## Nb$_3$CrN$_3$ in Immm
DFT-LDA results
ΔH$_f$: -1.15 eV atom⁻¹

## Cs$_2$IrBr$_5$ in P4/mmm
MACE-MPA-0 (machine-learned potential) results
volume: 39.5 Å3/atom

## CrRh$_2$Pb in I4/mmm, +2% biaxial strain in the (001) plane
revTPSS results
volume: 15.8 Å3/atom

## Ga$_4$Al$_2$As$_3$Sb$_3$ in P3m1, +3% biaxial strain in the (0001) plane
r2SCAN meta-GGA results
remark: doubtful: the gap is so narrow that the bands may be crossed or inverted
theoretical lowest direct band-gap energy E$_{dir}$: 0.018 eV